First-principles data

tetragonal TiBrCl in #129 / PET-OMat-S+D3(BJ) (machine-learned potential) / lowest optical phonon at the zone centre (negative if imaginary): 35.18 cm⁻¹